Calculations on Gd2B3C2 in Cmmm with SevenNet-l3i5 (machine-learned potential) yield a volume of 12 Å^3/atom. With MS0, we obtain for HgGeSe (11-20) in P3m1 (5.9 Å thick layer) a calculated band-gap energy of 0.6 eV. With LDA, we obtain for ordered AlP0.5Sb0.5 (110) in Pmc21 (10.6 Å thick layer) an ionization energy of 5.4 eV. With HSE06, we obtain for In5PAs3Sb (100) in Imm2 (8.7 Å thick layer) (remark: doubtful: it includes the strain energy of another functional's geometry) a γ_surf of 0.5 J m⁻². With PBEsol+U, we obtain for Lu substituting for Eu (site 2 of 2) in Eu2SiS4 in P21/m (25% Lu) (remark: doubtful) a total spin moment per cell of 21 Bohr magnetons and a largest local magnetic moment (spin contribution) of 6.734 Bohr magnetons. With MACE-MPA-0 (machine-learned potential), we obtain for CaMg2P2O8 (10-11) in P-3 (7.7 Å thick layer) a γ_surf of 0.5 J m⁻². With MACE-MPA-0+D3(BJ) (machine-learned potential), we obtain for Rb2TeSe2 in Cmc21 a minimum optical phonon frequency ω_min at the Γ point (imaginary modes negative) of 40.60 cm⁻¹. Calculations on Sc3Hf2ZrN6 in C2/m with HSE06 yield a DOS near E_F (about ±0.4 eV) of 0.197 states/eV per atom. With r²SCAN, we obtain for Ag6Cu (11-20) in R-3m (4.3 Å thick layer) a workfunction of 4.3 eV. With rev-vdW-DF2, we obtain for 2H-SnS2 in P-3m1 a volume of 23 Å^3/atom. With GGA-PBEsol, we obtain for Sr2BiF2 (101) in I4/mmm (15.5 Å thick layer) (remark: doubtful) a workfunction of 2.1 eV. With r2SCAN+D3(BJ)-ATM+SOC, we obtain for In3Ga3As2Sb4 in C222 a DOS near E_F (about ±0.4 eV) of 0.374 states/eV per atom. Calculations on TaW4 (100) in I4/m (14.2 Å thick layer) with HSE06 yield a workfunction of 4.4 eV. Calculations on TiVO4 (010) in Imm2 (5.6 Å thick layer) with GGA-PBEsol yield a γ_surf of 0.6 J m⁻². Calculations on V substituting for Pt in PtN2 in Pa-3 (1 in 8) with MN15 yield a calculated largest energy gap near the Fermi level of 1.980 eV, a calculated electronic gap between occupied and empty levels of 0.000 eV and a largest local magnetic moment (spin contribution) of 1.832 Bohr magnetons. With vdW-DF, we obtain for a substitutional indium impurity at the aluminum site (10-fold site) in Hf2TiRh2NiAl3 in Amm2 (substitution level 1/9) a DOS near E_F (about ±0.4 eV) of 0.518 states/eV per atom.